When the reaction H2O(g) → O(surface) + H2(g) on initially bare Ir(100), after adsorbing 6.8 O per nm² (1.18 nm² cell) is calculated with RPBE//r2SCAN+rVV10 (remark: r2SCAN+rVV10 missed its lab check), the mean reaction energy (from zero up to this coverage) is 0.70 eV.